Relaxed structures from a DFT study of interstitial H in amorphous In-Sn-Zn oxide (In:Sn:Zn = 4:1:1)

They can include metastable forms and reference structures, such as a clean host or a free molecule. Learned potentials proposed many of the starting structures, and made any amorphous part.

A periodic cell (HIn40O90Sn10Zn10, charge -1), relaxed in r2SCAN:
151
Lattice="12.4676 0 0 0 12.4676 0 0 0 12.4676" pbc="T T T"
In 6.771 0.026 0.184
O 4.528 0.058 0.683
Sn 4.154 2.097 0.739
O 1.121 7.347 0.83
O 2.047 1.845 0.91
In 10.53 3.462 1.02
O 0.071 12.005 1.019
O 3.693 4.17 1.091
O 9.687 9.133 1.133
O 2.816 10.49 1.119
O 6.702 10.613 1.113
Sn 10.788 10.808 1.178
O 6.784 4.44 1.347
In 1.05 9.541 1.525
O 12.172 4.832 1.587
O 8.983 6.671 1.559
In 6.208 8.563 1.596
In 1.651 3.903 1.804
O 7.677 0.709 1.969
O 11.199 1.797 2
In 4.904 5.247 2.401
In 0.731 0.864 2.481
Zn 1.946 6.819 2.467
O 3.832 7.007 2.453
O 4.715 2.205 2.632
In 4.075 11.396 2.589
Zn 9.587 1.01 2.708
Sn 8.018 5.337 2.712
O 9.641 11.463 2.734
O 11.966 10.186 2.829
O 9.716 4.24 2.884
O 6.427 6.629 2.936
O 11.466 7.357 2.905
Sn 9.612 8.156 2.904
O 5.013 9.526 2.965
In 7.543 11.113 2.967
O 7.727 8.965 3.21
In 6.53 1.75 3.442
O 1.41 2.646 3.397
O 1.674 8.579 3.364
O 2.694 0.232 3.495
O 1.407 5.367 3.638
In 11.641 5.397 3.607
O 5.759 12.102 3.781
O 7.275 3.978 4.146
In 3.673 8.419 4.133
O 4.127 4.375 4.182
O 8.914 6.645 4.202
H 10.515 0.675 4.313
O 8.416 1.61 4.327
In 3.356 2.135 4.28
In 12.373 8.51 4.48
In 11.16 11.411 4.518
O 0.336 0.426 4.672
O 10.209 9.167 4.69
In 7.013 7.622 4.808
O 11.476 3.75 4.917
O 3.424 10.457 4.867
In 9.294 3.481 5.048
Zn 0.386 2.346 5.276
O 7.606 11.017 5.287
O 5.305 2.027 5.366
Sn 2.559 5.124 5.356
In 5.44 10.671 5.449
O 11.859 6.645 5.523
O 3.125 7.008 5.548
In 1.915 11.712 5.491
In 5.778 4.093 5.725
O 5.35 8.578 5.675
O 0.262 10.23 5.662
O 2.218 3.108 5.834
In 8.27 0.423 6.014
O 6.408 6.043 6.041
In 9.961 7.17 6.173
O 10.06 11.782 6.446
O 9.591 5.066 6.481
In 8.954 9.966 6.548
O 8.112 8.042 6.597
O 2.93 0.627 6.781
O 9.35 2.112 6.798
In 11.687 4.701 6.872
O 4.084 4.806 6.865
O 1.297 5.221 7.036
In 4.711 6.913 7.076
In 4.981 0.981 7.205
O 12.058 2.627 7.322
O 5.238 11.359 7.382
O 10.513 8.887 7.51
O 7.089 3.851 7.551
Zn 7.72 5.797 7.602
O 7.076 0.859 7.692
In 10.965 0.871 7.656
O 0.203 12.217 7.664
In 12.333 10.107 7.793
In 2.733 3.523 7.972
O 2.212 10.635 8.079
O 3.177 7.573 8.366
Sn 8.204 2.382 8.497
O 4.585 2.548 8.548
O 8.146 10.274 8.556
In 1.994 0.223 8.654
O 5.987 6.306 8.729
In 1.355 6.449 8.805
O 9.152 6.49 8.788
O 0.441 8.401 8.821
Zn 9.015 8.411 8.873
Zn 5.729 4.242 9.037
O 11.841 5.075 9.016
Sn 3.303 9.377 9.073
O 1.573 2.263 9.187
In 6.226 11.052 9.22
O 9.555 0.755 9.284
Zn 12.13 3.067 9.278
O 9.727 3.38 9.436
O 2.705 4.947 9.491
O 5.23 9.193 9.586
O 11.45 10.755 9.741
O 6.987 2.681 10.066
Sn 10.048 5.263 10.144
O 4.54 12.227 10.1
In 9.29 11.162 10.205
Zn 5.15 1.676 10.303
In 5.676 7.126 10.607
In 11.747 8.671 10.569
O 9.501 9.006 10.665
O 1.746 0.008 10.825
O 11.929 1.68 10.835
O 0.934 6.927 10.82
O 7.367 11.856 10.787
Zn 9.96 1.873 10.934
O 2.638 9.591 10.925
O 5.627 4.787 10.999
In 1.508 2.204 11.329
O 3.624 2.559 11.295
O 8.395 5.418 11.336
In 12.222 11.982 11.328
In 3.5 4.818 11.4
O 10.839 6.875 11.418
O 11.19 4.339 11.636
O 3.949 6.85 11.696
In 3.338 11.416 11.747
Zn 2.379 7.868 11.806
Sn 7.216 3.778 11.886
O 10.155 11.906 12.039
O 1.464 4.34 12.114
Sn 0.02 5.834 12.235
In 8.9 7.594 12.159
O 6.8 7.855 12.206
O 8.917 2.691 12.35
O 12.196 9.789 12.314
O 6.032 2.078 12.364

A periodic cell (HIn40O90Sn10Zn10, charge -1), relaxed in HSE06:
151
Lattice="12.4676 0 0 0 12.4676 0 0 0 12.4676" pbc="T T T"
In 6.761 0.011 0.186
O 4.53 0.052 0.69
Sn 4.165 2.088 0.739
O 1.116 7.337 0.831
O 2.059 1.836 0.898
In 10.528 3.477 1.032
O 0.025 12.051 1.007
O 3.693 4.153 1.093
O 9.709 9.135 1.145
O 2.752 10.553 1.133
O 6.744 10.609 1.114
Sn 10.797 10.812 1.177
O 6.789 4.449 1.349
In 1.045 9.517 1.533
O 12.193 4.836 1.584
O 8.949 6.704 1.567
In 6.253 8.578 1.584
In 1.654 3.886 1.782
O 7.655 0.696 1.975
O 11.187 1.831 2.033
In 4.9 5.242 2.401
In 0.723 0.867 2.472
Zn 1.916 6.807 2.488
O 3.798 6.959 2.479
O 4.726 2.198 2.627
In 4.061 11.384 2.594
Zn 9.576 1.012 2.703
Sn 8.011 5.352 2.711
O 9.646 11.471 2.715
O 11.981 10.207 2.822
O 9.719 4.283 2.873
O 6.417 6.63 2.932
O 11.454 7.357 2.917
Sn 9.61 8.164 2.906
O 4.957 9.493 2.869
In 7.56 11.11 2.966
O 7.723 8.972 3.214
O 1.421 2.64 3.374
O 1.665 8.574 3.373
O 2.71 0.245 3.503
In 6.509 1.696 3.455
In 11.652 5.403 3.607
O 1.401 5.346 3.658
O 5.758 12.06 3.779
In 3.681 8.407 4.113
O 7.303 4.024 4.172
O 4.131 4.369 4.183
O 8.904 6.668 4.195
O 8.398 1.638 4.322
In 3.358 2.156 4.263
H 10.47 0.63 4.375
In 12.366 8.523 4.479
In 11.16 11.403 4.526
O 0.337 0.422 4.643
O 10.217 9.185 4.671
In 7.009 7.615 4.804
O 3.442 10.455 4.844
O 11.468 3.765 4.916
In 9.288 3.509 5.048
Zn 0.384 2.354 5.257
O 7.612 11.034 5.295
O 5.295 2.037 5.356
Sn 2.563 5.12 5.356
In 1.928 11.717 5.438
O 11.857 6.669 5.517
O 3.15 6.994 5.534
In 5.446 10.671 5.468
O 5.353 8.587 5.642
In 5.786 4.105 5.718
O 0.271 10.237 5.668
O 2.222 3.108 5.827
In 8.302 0.439 5.997
O 6.388 6.06 6.053
In 9.963 7.188 6.143
O 9.613 5.094 6.471
O 10.05 11.779 6.473
O 8.123 8.051 6.574
In 8.935 9.98 6.57
O 2.932 0.582 6.779
O 9.358 2.135 6.79
In 11.685 4.701 6.871
O 4.082 4.798 6.856
O 1.292 5.226 7.03
In 4.694 6.908 7.077
In 4.985 0.984 7.188
O 12.05 2.626 7.323
O 5.278 11.381 7.387
O 7.093 3.87 7.55
O 10.51 8.898 7.49
O 7.085 0.907 7.636
Zn 7.71 5.82 7.613
In 10.952 0.876 7.659
O 0.172 12.207 7.691
In 12.332 10.101 7.805
In 2.746 3.522 7.968
O 2.207 10.624 8.139
O 3.152 7.586 8.346
Sn 8.202 2.394 8.48
O 4.584 2.53 8.538
In 1.966 0.214 8.633
O 8.143 10.266 8.577
O 5.961 6.311 8.738
In 1.349 6.444 8.807
O 9.137 6.486 8.819
O 0.413 8.395 8.847
Zn 9.056 8.41 8.878
Zn 5.744 4.232 9.041
O 11.832 5.07 9.015
Sn 3.291 9.358 9.108
O 1.597 2.252 9.177
In 6.215 11.025 9.244
O 9.548 0.769 9.277
Zn 12.16 3.073 9.268
O 9.706 3.396 9.433
O 2.7 4.937 9.484
O 5.217 9.179 9.57
O 11.445 10.751 9.759
O 6.996 2.681 10.06
O 4.564 12.202 10.146
Sn 10.047 5.26 10.152
In 9.287 11.161 10.211
Zn 5.156 1.663 10.301
In 5.684 7.106 10.618
In 11.746 8.681 10.597
O 9.516 8.999 10.677
O 11.945 1.692 10.827
O 0.947 6.901 10.823
O 7.366 11.835 10.796
O 1.736 12.466 10.814
Zn 9.966 1.911 10.91
O 5.637 4.771 11.005
O 2.678 9.57 10.965
In 1.526 2.183 11.319
O 3.631 2.55 11.302
In 12.209 11.995 11.325
In 3.504 4.796 11.388
O 8.406 5.408 11.351
O 10.853 6.87 11.423
O 11.184 4.348 11.649
O 3.956 6.816 11.68
Zn 2.389 7.835 11.819
In 3.318 11.424 11.758
Sn 7.223 3.771 11.892
O 10.158 11.883 12.033
O 1.468 4.324 12.106
Sn 0.029 5.821 12.229
In 8.914 7.592 12.16
O 6.814 7.859 12.192
O 12.209 9.796 12.33
O 6.037 2.071 12.364
O 8.927 2.707 12.352

A periodic cell (HIn40O90Sn10Zn10, charge -1), relaxed in r2SCAN:
151
Lattice="12.4676 0 0 0 12.4676 0 0 0 12.4676" pbc="T T T"
In 6.778 0.048 0.133
O 4.553 0.022 0.618
Sn 4.177 2.081 0.696
O 2.064 1.804 0.922
In 10.519 3.355 0.926
O 1.247 7.367 0.878
O 3.812 4.133 1.099
O 6.944 10.667 1.07
O 12.344 11.944 1.144
Sn 10.629 10.744 1.209
O 2.508 10.83 1.172
O 6.877 4.419 1.274
In 6.159 8.688 1.414
O 12.301 4.442 1.543
O 9.489 9.038 1.487
In 1.038 9.481 1.569
In 1.798 3.835 1.825
O 11.229 6.746 1.751
O 7.636 0.775 1.948
Sn 8.337 5.814 1.949
O 11.177 1.794 2.07
In 5.127 5.181 2.408
In 0.671 0.828 2.511
Zn 9.535 1.044 2.535
Zn 2.028 6.776 2.505
O 4.7 9.537 2.502
O 4.718 2.028 2.607
O 3.908 6.832 2.582
In 3.986 11.49 2.561
O 9.638 4.341 2.68
O 6.573 6.734 2.667
H 8.276 9.021 2.675
O 11.769 9.811 2.768
O 9.728 11.563 2.907
In 7.523 11.293 3.005
Sn 10.545 8.15 3.068
O 7.47 9.167 3.226
In 11.649 5.254 3.341
In 6.625 1.971 3.41
O 1.409 2.563 3.442
O 1.694 8.536 3.413
O 2.601 0.181 3.633
O 1.437 5.292 3.607
O 9.052 6.877 3.658
O 5.679 12.038 3.769
In 3.795 8.418 3.994
O 4.188 4.318 4.141
O 8.621 1.617 4.215
O 7.203 3.897 4.174
In 3.415 2.05 4.295
O 11.673 7.1 4.429
O 0.079 0.25 4.589
In 7.222 7.515 4.646
In 11.228 11.061 4.591
O 10.106 9.271 4.818
In 9.242 3.67 4.873
O 11.459 3.812 4.853
O 3.426 10.37 4.891
O 5.357 2 5.348
Zn 0.419 2.426 5.256
Sn 2.623 5.043 5.296
O 7.566 11.107 5.317
In 0.907 8.031 5.362
O 2.856 7.081 5.457
O 5.433 8.531 5.46
In 5.426 10.67 5.461
In 1.908 11.669 5.54
O 2.326 3.039 5.813
In 5.809 4.098 5.75
O 0.416 10.072 5.798
In 8.251 0.539 5.936
O 6.41 6.094 5.925
O 9.687 5.333 6.253
In 10.33 7.444 6.258
O 10.051 11.875 6.278
O 8.281 7.977 6.456
In 8.846 10.03 6.598
O 9.345 2.248 6.71
O 2.921 0.615 6.764
In 11.679 4.753 6.841
O 4.108 4.926 6.798
O 1.355 5.048 6.957
In 4.732 7.012 7.011
O 12.289 7.052 6.954
In 4.973 1.002 7.189
O 12.079 2.652 7.226
Zn 7.829 5.987 7.44
O 5.286 11.408 7.356
In 10.937 0.928 7.529
O 7.151 4.013 7.537
O 7.079 0.985 7.598
O 10.478 9.16 7.689
O 0.192 12.298 7.679
In 12.331 10.239 7.929
In 2.727 3.601 7.973
O 3.029 7.581 8.148
O 2.242 10.735 8.078
Sn 8.203 2.473 8.411
O 4.59 2.638 8.471
O 6.008 6.429 8.636
O 8.013 10.205 8.59
In 2.032 0.276 8.695
In 1.167 6.457 8.737
O 9.225 6.564 8.749
Zn 5.78 4.355 8.98
O 11.848 5.029 9.003
Zn 9.013 8.45 8.995
O 0.734 8.708 9.079
Sn 2.927 9.262 9.145
O 9.548 0.76 9.195
O 1.56 2.31 9.195
Zn 12.144 3.058 9.219
In 6.032 10.97 9.25
O 9.754 3.412 9.369
O 2.64 5.049 9.463
O 4.96 9.17 9.536
O 11.408 10.84 9.868
O 6.979 2.684 9.991
O 4.387 12.312 10.022
Sn 10.055 5.305 10.123
Zn 5.117 1.727 10.228
In 9.203 11.205 10.193
In 5.619 7.213 10.511
In 11.724 8.732 10.649
O 7.251 11.881 10.7
Zn 9.905 1.917 10.801
O 9.448 9.105 10.788
O 1.627 0.07 10.864
O 11.877 1.758 10.92
O 5.595 4.806 10.913
O 0.774 6.928 10.869
O 2.587 9.604 11.075
O 8.349 5.363 11.228
O 3.601 2.572 11.268
O 10.735 6.934 11.341
In 1.471 2.309 11.353
In 3.48 4.846 11.368
In 12.113 12.087 11.449
O 11.131 4.452 11.688
O 3.95 6.875 11.665
In 3.225 11.487 11.745
Sn 7.195 3.759 11.795
Zn 2.325 7.79 11.765
O 1.504 4.414 12.129
O 6.8 7.954 12.063
O 10 11.885 12.119
O 6.025 2.07 12.292
O 8.886 2.617 12.268
In 8.907 7.615 12.255
Sn 12.355 5.934 12.456
O 12.031 9.706 12.463

A periodic cell (HIn40O90Sn10Zn10, charge -1), relaxed in HSE06:
151
Lattice="12.4676 0 0 0 12.4676 0 0 0 12.4676" pbc="T T T"
O 12.045 9.694 0.008
In 6.752 0.042 0.138
O 4.533 0.031 0.628
Sn 4.178 2.083 0.703
O 2.068 1.807 0.919
In 10.509 3.376 0.941
O 1.248 7.352 0.884
O 3.797 4.125 1.113
O 6.916 10.68 1.089
O 12.335 11.963 1.123
Sn 10.647 10.739 1.203
O 2.5 10.822 1.165
O 6.876 4.429 1.281
In 6.17 8.704 1.419
O 12.307 4.458 1.543
O 9.498 9.048 1.482
In 1.046 9.465 1.572
O 11.236 6.751 1.748
In 1.785 3.816 1.815
Sn 8.327 5.835 1.945
O 7.619 0.772 1.957
O 11.168 1.809 2.062
In 5.117 5.187 2.402
In 0.66 0.823 2.504
Zn 9.537 1.03 2.537
Zn 2.025 6.773 2.521
O 4.669 9.508 2.469
In 3.994 11.47 2.546
O 4.743 2.047 2.605
O 3.903 6.82 2.61
O 9.633 4.37 2.677
O 6.571 6.724 2.684
H 8.272 9.017 2.697
O 11.774 9.804 2.754
O 9.727 11.551 2.886
Sn 10.545 8.154 3.047
In 7.521 11.296 3.007
O 7.461 9.169 3.226
In 11.651 5.272 3.332
In 6.644 2.001 3.402
O 1.41 2.544 3.438
O 1.697 8.538 3.416
O 2.637 0.187 3.617
O 1.446 5.27 3.611
O 9.046 6.903 3.644
O 5.671 11.985 3.772
In 3.796 8.415 3.995
O 8.621 1.619 4.218
O 7.224 3.886 4.213
O 4.208 4.332 4.15
In 3.43 2.054 4.274
O 11.676 7.114 4.409
O 0.104 0.163 4.531
In 11.231 11.038 4.588
In 7.22 7.512 4.651
O 10.115 9.271 4.8
In 9.254 3.675 4.881
O 11.458 3.848 4.85
O 3.435 10.355 4.897
O 5.347 2.007 5.344
Zn 0.453 2.515 5.261
Sn 2.639 5.051 5.291
O 7.565 11.111 5.33
In 0.905 8.03 5.358
O 2.841 7.079 5.453
O 5.427 8.525 5.463
In 5.426 10.661 5.475
In 1.915 11.658 5.478
O 2.36 3.048 5.8
In 5.814 4.104 5.758
O 0.435 10.057 5.818
In 8.245 0.545 5.931
O 6.417 6.101 5.944
O 9.698 5.348 6.245
In 10.335 7.46 6.224
O 10.043 11.889 6.255
O 8.298 7.992 6.438
In 8.85 10.042 6.599
O 9.331 2.256 6.711
O 2.898 0.575 6.755
In 11.677 4.776 6.848
O 4.112 4.938 6.793
O 1.36 5.039 6.948
O 12.281 7.038 6.933
In 4.735 7.01 7.027
In 4.955 1.002 7.17
O 12.06 2.658 7.211
Zn 7.846 5.981 7.44
O 5.302 11.423 7.361
In 10.909 0.938 7.52
O 7.069 1.015 7.569
O 7.144 4.016 7.551
O 10.484 9.166 7.662
O 0.134 12.289 7.702
In 12.338 10.226 7.942
In 2.74 3.618 7.972
O 3.027 7.599 8.147
O 2.212 10.74 8.143
Sn 8.193 2.473 8.412
O 4.575 2.618 8.461
O 8.028 10.218 8.589
In 1.96 0.289 8.658
O 5.984 6.44 8.662
In 1.165 6.459 8.741
O 9.21 6.554 8.773
Zn 5.799 4.362 9.004
O 11.837 5.035 9.001
Zn 9.039 8.453 8.982
O 0.717 8.687 9.094
O 9.538 0.772 9.189
O 1.57 2.317 9.183
Zn 12.159 3.071 9.204
Sn 2.934 9.265 9.156
In 6.041 10.973 9.262
O 9.736 3.425 9.363
O 2.633 5.051 9.46
O 4.962 9.179 9.528
O 11.41 10.825 9.885
O 6.982 2.68 9.996
Sn 10.047 5.303 10.135
O 4.444 12.284 10.086
Zn 5.109 1.721 10.228
In 9.208 11.195 10.205
In 5.607 7.235 10.521
In 11.724 8.729 10.67
O 7.268 11.848 10.727
O 1.627 0.071 10.848
Zn 9.914 1.944 10.791
O 9.453 9.092 10.786
O 11.892 1.76 10.901
O 5.591 4.78 10.933
O 0.769 6.911 10.879
O 2.614 9.591 11.079
O 8.348 5.343 11.236
In 1.482 2.298 11.347
O 3.602 2.568 11.281
O 10.732 6.93 11.344
In 3.474 4.833 11.362
In 12.111 12.098 11.438
O 3.941 6.852 11.642
O 11.127 4.46 11.7
In 3.215 11.489 11.742
Sn 7.194 3.753 11.806
Zn 2.323 7.778 11.77
O 1.505 4.392 12.123
O 6.792 7.956 12.072
O 10.019 11.862 12.114
O 6.026 2.067 12.306
O 8.894 2.634 12.271
In 8.907 7.614 12.257
Sn 12.353 5.932 12.456

A periodic cell (In40O90Sn10Zn10), relaxed in r2SCAN:
150
Lattice="12.4676 0 0 0 12.4676 0 0 0 12.4676" pbc="T T T"
In 6.733 0.016 0.192
O 4.521 0.059 0.719
Sn 4.147 2.099 0.772
O 1.096 7.336 0.792
O 2.032 1.851 0.942
In 10.519 3.484 1.013
O 0.038 12.041 1.003
O 3.681 4.168 1.121
O 2.773 10.545 1.127
O 9.674 9.185 1.2
O 6.784 10.624 1.153
Sn 10.754 10.873 1.199
O 6.808 4.461 1.385
In 1.004 9.545 1.473
O 12.153 4.827 1.573
O 9.104 6.692 1.616
In 6.283 8.599 1.655
In 1.63 3.888 1.832
O 7.628 0.711 1.984
O 11.154 1.824 2.052
In 4.933 5.232 2.414
Zn 1.954 6.823 2.407
In 0.667 0.86 2.493
Zn 9.485 1.091 2.533
O 3.839 6.965 2.525
In 4.021 11.399 2.636
O 4.691 2.213 2.678
Sn 8.048 5.379 2.732
O 11.886 10.123 2.73
O 9.705 4.235 2.895
O 9.71 11.605 2.891
O 6.452 6.645 2.968
Sn 9.738 8.192 2.98
O 5.038 9.544 3.004
In 7.555 11.135 3.031
O 11.585 7.367 3.134
O 1.732 8.651 3.222
O 7.781 8.98 3.258
O 1.347 2.618 3.443
In 6.534 1.78 3.48
O 2.609 0.236 3.566
O 1.377 5.345 3.583
In 11.603 5.349 3.6
O 5.729 12.128 3.81
In 3.659 8.406 4.122
O 7.258 3.958 4.164
O 4.105 4.442 4.212
O 8.95 6.659 4.235
O 8.524 1.575 4.291
In 3.331 2.15 4.314
In 11.204 11.093 4.503
O 0.069 0.34 4.589
In 7.037 7.636 4.835
In 0.43 8.136 4.763
O 10.149 9.186 4.771
O 11.432 3.74 4.943
O 3.385 10.458 4.855
In 9.259 3.489 5.072
Zn 0.357 2.353 5.28
O 7.524 11.011 5.332
O 5.301 2.061 5.395
Sn 2.497 5.202 5.353
O 2.438 7.214 5.405
In 5.38 10.642 5.461
In 1.832 11.715 5.458
In 5.739 4.138 5.747
O 11.85 6.543 5.687
O 5.249 8.481 5.683
O 0.352 10.067 5.661
O 2.222 3.158 5.838
In 8.188 0.438 5.996
O 6.466 6.049 6.094
In 9.968 7.224 6.187
O 10.05 11.849 6.226
O 9.545 5.077 6.504
O 8.099 8.084 6.631
In 8.948 10.01 6.553
O 2.872 0.63 6.729
O 9.287 2.101 6.803
O 4.025 5.025 6.805
In 11.645 4.683 6.918
O 1.286 5.173 7.099
In 4.926 0.968 7.202
In 4.864 6.966 7.236
O 12.037 2.583 7.301
O 5.157 11.33 7.401
O 10.501 8.941 7.535
O 0.185 12.193 7.542
In 10.925 0.836 7.589
O 7.051 3.822 7.575
Zn 7.812 5.708 7.607
O 7.023 0.816 7.713
In 12.361 10.087 7.803
In 2.724 3.59 7.968
O 2.176 10.658 8.135
O 3.185 7.658 8.267
Sn 8.164 2.343 8.52
O 4.553 2.582 8.505
In 1.926 0.255 8.618
O 8.158 10.316 8.552
O 6.065 6.277 8.826
In 1.404 6.473 8.789
O 9.169 6.499 8.815
O 0.408 8.365 8.81
Zn 8.989 8.422 8.876
O 11.815 5.019 9.045
Zn 5.752 4.229 9.104
Sn 3.372 9.438 9.057
O 1.577 2.292 9.183
In 6.241 11.084 9.212
O 9.547 0.736 9.252
Zn 12.124 3.033 9.274
O 9.662 3.365 9.459
O 2.811 5.009 9.486
O 5.292 9.175 9.535
O 11.443 10.78 9.716
O 6.938 2.654 10.089
O 4.557 12.23 10.122
Sn 10.031 5.247 10.162
In 9.286 11.163 10.22
Zn 5.112 1.682 10.293
In 11.727 8.665 10.552
In 5.726 7.085 10.705
O 9.495 9.01 10.678
O 1.739 0.019 10.807
O 11.925 1.666 10.823
O 0.956 6.899 10.795
O 7.367 11.861 10.803
Zn 9.959 1.862 10.926
O 2.701 9.588 10.917
O 5.632 4.777 11.064
In 1.505 2.193 11.34
O 3.622 2.549 11.316
In 12.219 11.967 11.32
In 3.497 4.818 11.432
O 8.399 5.401 11.385
O 10.848 6.872 11.427
O 11.183 4.322 11.634
O 3.962 6.849 11.744
Zn 2.382 7.867 11.773
In 3.324 11.434 11.758
Sn 7.219 3.757 11.927
O 1.464 4.319 12.113
O 10.126 11.943 12.053
Sn 0.029 5.814 12.208
In 8.945 7.617 12.215
O 6.847 7.848 12.275
O 12.172 9.825 12.266
O 6.031 2.089 12.427
O 8.915 2.654 12.372
